Computed values

At the r²SCAN+rVV10 level, a neutral Sb atom on N's site in AlN(0001) covered with H (3/4 of top-layer atoms capped by H, 1.00 nm² supercell) (remark: this method missed its lab check; includes a rearrangement of the surface; other bonds change too) shows a segregation energy from the sixth atomic layer to the second atomic layer (negative if favourable) of -6.48 eV.